InMn2Rh3 (P4/mmm, #123), [001] axis strained uniaxially by +0.8% by MACE-MPA-0 (machine-learned potential) => energy relative to the unstrained cell 0.338 meV/atom, uniaxial stress, positive in tension 0.878 GPa
La5Cd2Sn (I4/mcm, #140) by PET-OMat-S (machine-learned potential) => elastic constant C44 20.81 GPa, Poisson's ratio (Hill average) 0.304, longitudinal speed of sound in a polycrystal 3.010 km/s, transverse speed of sound in a polycrystal 1.596 km/s, elastic Debye temperature 166.6 K